HfTi4Mn (C2/m), ε_biax = -2.4% in the (001) plane by MACE-MPA-0 (machine-learned potential) → E_strain 13.21 meV/atom, ⟨σ∥⟩ (tension positive) -5.196 GPa
Zr3MoCu2 (P4/mmm) by DFT (PBEsol) → min. optical phonon freq. at Γ (imag. as negative) 74.72 cm⁻¹
anatase-type TaNO, ε_biax = +0.75% in the (001) plane by r2SCAN meta-GGA (remark: doubtful: two programs disagree under PBEsol) → birefringence Δn (ne − no) -0.065
CsBeP (P6_3/mmc) by DFT (PBEsol) → elastic stiffness constant C33 94.85 GPa, elastic stiffness constant C44 20.86 GPa, Poisson's ratio from the Hill-averaged bulk and shear moduli 0.202, longitudinal sound velocity vl (polycrystalline) 4.697 km s⁻¹, polycrystalline transverse sound velocity 2.872 km s⁻¹, elastic Debye temperature θD 329.6 K
K4Br2IClF4 (Amm2) by r2SCAN meta-GGA → atomic volume 24.4 Å³ per atom
LiHg2TlS4 (I-42m) by TM → computed energy gap 0.60 eV
2H-VSe2 (P6_3/mmc) by r2SCAN+rVV10 → maximum local spin moment 1.105 μB
Pb2MgSn3Se6 (C2/m) by MACE-MPA-0 (machine-learned potential) → Hill shear modulus 16.34 GPa, isotropic Young's modulus in the Voigt–Reuss–Hill (VRH) scheme 42.92 GPa, Poisson's ratio from the Hill-averaged bulk and shear moduli 0.314, longitudinal sound velocity vl (polycrystalline) 3.095 km s⁻¹, polycrystalline transverse sound velocity 1.612 km s⁻¹, elastic Debye temperature θD 177.0 K
2H-WSe2 (P63/mmc), +3% shear strain between [11-20] and [0001] by DFT-LDA → E_strain 1.388 meV/atom, σ_shear 0.763 GPa
Au4Ca4BiSb3 (P-43m) by vdW-DF-cx → atomic volume 26.2 Å³ per atom
Sr2ThCu2S5 (C2/m) by MACE-MPA-0 (machine-learned potential) (remark: without LO-TO splitting) → highest Γ-point phonon frequency 301 cm⁻¹
IrPt (Pmma) by r2SCAN meta-GGA → atomic volume 14.8 Å³ per atom